* Zr2CTe [No. 194]: r²SCAN bulk modulus K 142 GPa
* La2PtCu4Ga3 intermetallic [No. 115]: r²SCAN average Bader volume of La 21.6 Å³, average Bader volume of Pt 23.0 Å³, average Bader volume of Cu 15.9 Å³, average Bader volume of Ga 17.7 Å³
* C2H5O3Re [No. 14]: HSE calculated direct gap E_g^dir 5.10 eV, calculated band gap with SOC 5.00 eV, calculated min. direct gap (incl. SOC) 5.03 eV
* Ta6W5Al intermetallic [No. 71]: r²SCAN Ta 5d PDOS at E_F (states/eV/Ta atom) 0.49, W 5d PDOS at E_F (states/eV/W atom) 0.56, Al 3p PDOS at E_F (states/eV/Al atom) 0.29